CoSi2 [Fm-3m], fluorite-type structure, in biaxial tension in (100), equal strains in the plane, free along its normal | GGA-PBEsol | mean in-plane true stress σ∥ (biaxial ε = 12%) 24.5 GPa
NO overlayer on tetragonal MoSi₂(110) (mixed Mo/Si termination), 1.25 nm² cell | harmonic free energies on rev-vdW-DF2 (remark: not checked against measurements; rough, and ignores reactions) | equilibrium surface density of the adlayer, 200 °C, 10 Pa NO 8.0 per nm² | equilibrium surface density of the adlayer, 300 °C, 10 Pa NO 8.0 per nm² | equilibrium surface density of the adlayer, 400 °C, 10 Pa NO 8.0 per nm²
amorphous oxide with a metal composition of In:Ga:Zn = 1:3:2, O atom (bonded to 3 Ga; 3.08 Å from the defect) at an O vacancy (charge 0; the missing O was bonded to 1 In, 1 Ga and 1 Zn; nearest metals Zn at 1.7 Å, In at 2.0 Å, Ga at 2.6 Å, Zn at 3.2 Å and Ga at 3.6 Å) | r²SCAN (remark: not checked against measurements; a learned potential made the glass; with the core hole its sign may differ) | initial-state contribution to the O 1s binding energy shift from the average over O atoms in the defect-free film 0.74 eV | defect-induced initial-state shift in the O 1s binding energy of the same atom 0.24 eV
Al(C2H5)Cp adsorbed on Al/Co-terminated CoAl(110) | RPBE//rev-vdW-DF2 (remark: the same calculation in rev-vdW-DF2 missed its lab check) | formation energy E_f with respect to solid aluminum and gaseous CH₄ and H₂ 6.74 eV